Simulation summary

formula  case  method  remark  result
In-Zn-O in the amorphous phase (In:Zn at. ratio 1:5)  Zn atom (neighbours O at 1.93, 1.96, 2.16 and 2.18 Å; H at 1.64 Å; nearest metal Zn at 2.83 Å; 1.64 Å from the defect) at interstitial H (charge 0; as H on metal; nearest metals Zn at 1.6 Å, Zn at 1.8 Å, In at 2.7 Å, Zn at 2.9 Å and Zn at 2.9 Å)  HSE06 on r²SCAN geometries  a learned potential made the glass; the structure isn't a minimum in HSE06; the isotropic part lacks core polarization; this form is never the stable one in HSE06  isotropic ⁶⁷Zn hyperfine coupling -7.6 MHz; principal ⁶⁷Zn hyperfine value (smallest in size) 11.2 MHz; principal ⁶⁷Zn hyperfine value (middle in size) -13.3 MHz; principal ⁶⁷Zn hyperfine value (largest in size) -20.6 MHz
clean W(110)  tetrakis(dimethylamido)hafnium adsorbed on a full inhibitor layer of butyl(dimethylamino)dimethylsilane (bound by SiMe2(nBu)(NMe2) → SiC8H20N* + ½ H2; 2.0 per nm²), A = 1.48 nm², P = 10 Pa  transition-state theory on optB88-vdW//r²SCAN+rVV10  not checked against measurements; with estimated vibrations  log10 of the equilibrium fractional coverage by the intact molecule, ignoring reactions (250 °C) -4.5